Calculated properties

r2SCAN with half a core hole run on amorphous InGaZnO₄ with a low mass density of 5.24 g cm⁻³, O atom (neighbours Ga at 1.83 Å (which has 4 O), In at 2.08 Å (5 O), Zn at 2.18 Å (4 O), In at 2.36 Å (6 O)), quenched sample no. 3, free of defects, convolved with a 1 eV broadening function, energies calibrated on the observed peak of ZnO (remark: not checked against measurements; a learned potential made the glass) finished: peak cross-section of the O K-edge absorption (1st of 3 peaks) = 0.83 Mb, peak cross-section of the O K-edge absorption (2nd of 3 peaks) = 1.08 Mb, peak cross-section of the O K-edge absorption (3rd of 3 peaks) = 0.47 Mb